Simulation summary

Calculations on NiPdO2 (space group R-3m, #166) (j: 0.3, double counting: following, kelvin: 600) with PBEsol+DMFT at 600 K with J = 0.3 eV yield a magnetic-ion PDOS normalized to the total DOS at the poorer DMFT gap edge (0 when the gap is absent or determined by a wide band) of 0.0 %.